Calculated properties

GaInMgO₆Zn₂ [Pm] by PBEsol => energy of formation -1.81 eV/atom
CaLa₅Au₆ intermetallic [Immm] by MACE-MPA-0 (machine-learned potential) => energy of formation -0.80 eV/atom
hafnium zirconium titanium nitride (HfZr₂Ti₂N₅) [Immm] by SCAN+rVV10 (remark: doubtful: it includes the strain energy of another functional's geometry) => energy of formation -2.00 eV/atom
Ta₅Nb intermetallic [R3̄m] by r2SCAN+SOC => energy of formation 0.10 eV/atom
Y2FeNiGe4 [Amm2] by HSE06 (remark: doubtful: it includes the strain energy of another functional's geometry) => energy of formation -0.48 eV/atom
BeSTe₂Zn₂ [P6₃mc] by r2SCAN+rVV10+SOC (remark: doubtful: it includes the strain energy of another functional's geometry) => energy of formation -0.63 eV/atom
La₂PdGa intermetallic [P4/mmm] by LDA (remark: doubtful: it includes the strain energy of another functional's geometry) => energy of formation -0.58 eV/atom
lithium magnesium indium oxide (LiMgInO₃) [Imm2] by PBEsol+D3(BJ) (remark: doubtful: it includes the strain energy of another functional's geometry) => energy of formation -2.18 eV/atom
AsS₄Y [P1̄], atomically thin sheet, 1 monolayer by rev-vdW-DF2 => energy of formation -0.91 eV/atom
Mg₄Co₃IrSn₄ intermetallic [I4̄2m] by LDA (remark: doubtful: it includes the strain energy of another functional's geometry) => energy of formation -0.23 eV/atom
ytterbium silver mercury germanide (Yb₃Ag₂HgGe₃) [Amm2] by LDA => energy of formation -0.66 eV/atom
Ag3PTe4 [Pmn21] by PET-OMat-S (machine-learned potential) => energy of formation 0.00 eV/atom